Calculated properties

| Compound | Case | Functional | Remark | Result |
|---|---|---|---|---|
| clean (-111) face of m-HfO2 | reaction AlMe2Cl → AlMeCl* + Me* (dissociative adsorption), 1.31 nm² supercell | rev-vdW-DF2//r2SCAN+rVV10 | not checked against measurements; other bonds change too | E(product) − E(separated reactants) -1.98 eV |
| zinc-blende gallium arsenide | complex formed by zinc substituting for gallium and nitrogen substituting for arsenic, charge -1, atom: As with 3 Ga at 2.43 to 2.46 Å and 1 Zn at 2.51 Å, 2.5 Å from the defect | r²SCAN | - | ground-state q_Bader(As) -0.68 e; shift in the QTAIM atomic charge of As from its value in the defect-free crystal -0.01 e |
| the reaction RhCl(CO)2* → Rh(CO)2* + Cl* on Al/Rh-terminated RhAl(110) precovered with 5.9 CH3 per nm² | 1.01 nm² cell | RPBE//rev-vdW-DF2 | it may split as it lands; no saddle, as the path falls straight to the products | maximum energy along the proposed reaction path, relative to the adsorbed reactant 0.00 eV |
| 2H-aluminum nitride | tantalum substituting for aluminum, net charge +1, 1 unpaired e⁻, 1E20 defects/cc, free-carrier scattering omitted | PBEsol (partly with r2SCAN force constants) + T-matrix and Boltzmann transport | the same calculation in r2SCAN missed its lab check on dopants that give free carriers; the defect's scattering is probably a little low; leaves out scattering by the defect's spin or reorientation; from a small supercell, whose images affect the defect strongly; the force constants are rough; sensitive to a small gap between the defect's levels | mean phonon-defect scattering rate τ⁻¹ at a frequency of 2 THz 33 ns⁻¹; mean phonon-defect scattering rate τ⁻¹ at a frequency of 3 THz 340 ns⁻¹; mean phonon-defect scattering rate τ⁻¹ at a frequency of 4 THz 150 ns⁻¹; mean phonon-defect scattering rate τ⁻¹ at a frequency of 6 THz 91 ns⁻¹; mean phonon-defect scattering rate τ⁻¹ at a frequency of 8 THz 100 ns⁻¹; mean phonon-defect scattering rate τ⁻¹ at a frequency of 12 THz 110 ns⁻¹ |
| a-InGaO (In:Ga = 2:1) | In atom (bonded to 6 O; 3.30 Å from the defect) at interstitial H (charge -1; as a hydroxyl; nearest metals Ga at 2.5 Å, In at 2.5 Å, In at 2.9 Å, In at 2.9 Å and Ga at 2.9 Å) | r²SCAN | such values missed their lab check, which had only other elements; a learned potential made the glass; metals trap two of the electrons, and in HSE06 such forms are almost never as stable as charge +1; includes a lasting rearrangement of the glass | QCC C_Q for In-115 -329 MHz; asymmetry parameter η of the electric field gradient tensor 0.80 |
| CF2 adsorbed on fluorinated wurtzite ZnO(0001), with 5.6 bridging F per nm² | molecular adsorption, coverage 0.92 nm⁻² | r2SCAN+rVV10 | not checked against measurements; the slab has an unscreened polarization field; a bond of the surface opens | ΔE_ads (negative means binding) -2.31 eV |
| amorphous 5:1:6 indium-gallium-zinc oxide | Zn atom (bonded to 4 O; 3.66 Å from the defect) at interstitial H (charge -1; as a hydroxyl; nearest metals Zn at 2.5 Å, Zn at 2.6 Å, Ga at 2.6 Å, Zn at 2.7 Å and Zn at 3.0 Å) | LAK on r2SCAN geometries | such values missed their lab check; a learned potential made the glass; it may ionize in a larger cell; metals trap two of the electrons, and in HSE06 such forms are almost never as stable as charge +1; includes a lasting rearrangement of the glass | ⁶⁷Zn quadrupolar coupling constant C_Q 25.2 MHz |
| β-Si3N4 (0001) with surface densities of 6.0 nm⁻² for NH2 and 6.0 nm⁻² for NH | C atom (in a molecule with no bond to the surface; bonded to 3 H and N; one of 4 alike) of intact adsorbed W(NtBu)2(NMe2)2, at a coverage of 0.67/nm² | PBEsol ΔSCF on r2SCAN+rVV10 geometries | not checked against measurements | C 1s core-level shift relative to C bonded to 3 H and N in gas-phase W(NtBu)2(NMe2)2 -0.95 eV |
| intermediate of the gas-phase silylation Rh(EtCp)(cod) + SiH4 → Rh(SiH3)(cod) + EtCpH | singlet, whose only reacting bonds are the old Rh-C and the new Rh-Si; EtCpH: 1-ethylcyclopentadiene, cod: 1,5-cyclooctadiene | ωB97X-D3(BJ) | - | entropy with respect to the infinitely separated reactants (298 K, 1 bar) -134.3 J/(mol K); length of the additional Rh-H bond between the two reactants 1.55 angstrom; Rh–H Mayer BO (additional inter-reactant bond) 0.72; Hirshfeld charge of the first reactant fragment 0.20 e |
| dissociation of adsorbed HCHO into adsorbed CH2 and O on CH2CHCH2-precovered Ru(0001) (2.9 CH2CHCH2 per nm²) | surface cell area 1.02 nm² | harmonic transition-state theory on optB88-vdW//rev-vdW-DF2 | the same calculation in rev-vdW-DF2 missed its lab check on clean surfaces' barriers; any barrier to entering the layer is left out | log₁₀ of the reaction probability per gas-surface collision at 300 °C, without blocking by the layer 0.0 |
| sphalerite-structure AlN:(Sr,Sn) with 12.5 at.% Sr and 12.5 at.% Sn relative to all cations | fully relaxed, single Al36Sr6Sn6N48 SQS | r2SCAN+rVV10 | - | average Bader charge of Al 2.48 e; average Bader charge of Sn 1.95 e; average Bader charge of Sr 1.41 e; average Bader charge of N -2.28 e |
| a-InGaO (In:Ga = 3:1) | In atom (neighbours O at 2.09, 2.14, 2.21, 2.24 and 2.28 Å; H at 1.84 Å; nearest metal Ga at 3.09 Å; 1.84 Å from the defect) at an O vacancy holding two H (charge 0; as two H on metals; the missing O was bonded to 3 In and 1 Ga; nearest metals In at 2.1 Å, Ga at 2.2 Å, In at 2.3 Å, In at 2.4 Å and In at 3.3 Å) | r²SCAN | not checked against measurements; a learned potential made the glass; with the core hole its sign may differ | ΔEB(In 1s, initial state) with respect to the pristine-film In average -0.19 eV; defect-induced initial-state shift in the In 1s binding energy of the same atom -0.16 eV |